Compound, System, Method, Remark, Result
hexagonal close-packed Ru, Ni_Ru center, DFT-r2SCAN, the same calculation in PBEsol missed its lab check, "one third of the trace of the isotropic elastic dipole tensor, Tr(P)/3 (positive if the defect expands the lattice) -5.2 eV"
monoclinic ZrO2, Re_Zr center, G0W0 from r2SCAN + r2SCAN relaxation energies, "spin-orbit coupling matters here, and is left out; less sure for a partly filled d or f shell; the host's gap may be too narrow; not converged with the cell's size; not checked against measurements", (3+/2+) thermodynamic transition level above the valence band edge 1.38 eV
ZnEt2 adsorbed on bare monoclinic HfO2(-111), "molecular adsorbate, areal density 0.76 nm⁻²", r2SCAN+rVV10, -, shortest bond from adsorbate C to surface Hf 2.76 Å; shortest bond from adsorbate Zn to surface O 2.08 Å; largest change in Zn–C bond distance upon adsorption 0.102 Å; largest change in C–H bond distance upon adsorption 0.011 Å
"Pca2₁ ZrO2 with 6.25% Al on cation sites, compensated by vacancies on 1.56% of O sites", "film orientation (111), +1% biaxial strain, Zr30Al2O63 simulation cell, one quasi-random structure", DFT (LDA), not checked against measurements, "mean static dielectric constant at fixed strain 29.3; out-of-plane static relative permittivity of the film, strain-clamped 32.1; ε∞ (mean) 5.37; long-axis (a) static dielectric constant, strain-clamped 21.8; b-axis static k value at fixed strain 28.9; polar-axis (c) static dielectric constant, strain-clamped 37.3"
"non-polar orthorhombic (Pbcn) HfO2 with Al on 12.5% of the cation sites and compensating vacancies on 3.12% of the O sites, with the dopants filling adjacent cation planes in turn, normal to the polar phase's a axis", "supercell of Hf28Al4O62, σij = 0 for all components", DFT-PBEsol, not checked against measurements, E − E_Pca2_1 24.8 meV per formula unit
a-Si3N4 with 4.3 NH2/nm² and 4.3 NH/nm², "reaction Mo(CO)6 → Mo(CO)5* + CO at a full inhibitor layer of 2,2,6,6-tetramethyl-3,5-heptanedione (enol) (bound by Hthd + NH2* → C11H19O2* + NH3; 1.7 per nm²), less one molecule per cell,, supercell area 1.16 nm², p_gas = 10 Pa", transition-state theory on HSE06-D3(BJ)//r2SCAN+rVV10, not checked against measurements; its edge-sharing tetrahedra may be unusually reactive; one patch of a glass that a learned potential made; the reference layer relaxed to a lower form; the slab has a lower form; with estimated vibrations, "common logarithm of the net per-site reaction rate in s⁻¹ at 150 °C, competition from other reactions ignored -7.0; common logarithm of the net per-site reaction rate in s⁻¹ at 250 °C, competition from other reactions ignored -5.7; common logarithm of the net per-site reaction rate in s⁻¹ at 350 °C, competition from other reactions ignored -4.8"
otherwise H-covered 4H-SiC(000-1) with bilayer steps, "band of the C-H stretch of CH bonded to three Si (one mode per cell) at the reacting site after the step SiH4(g) → SiH3* + H* (at an atom of a step's edge and the lower terrace's nearest (bare Si and bare C); with very narrow terraces), supercell cross-section 2.6 nm²", rev-vdW-DF2, not checked against measurements; the product may have lower forms, out-of-plane IR intensity per cell 0.0 km/mol
OH⁻ attack on SiH2(SiH3)–Br (molecular model of silicon after a halogen etch) in water with rupture of the Si–Br bond, "microsolvated by 3 additional H2O, c(etchant) = 1 mol/L, direct path without an adduct", PBE0-D3(BJ)/SMD//B3LYP-D4, "this method missed its lab check; no saddle was found, so a constrained structure stands in for it", activation free energy with respect to the isolated reactants at 25 °C (Si–Br scission with Si–O formation and H transfer) 32.1 kJ/mol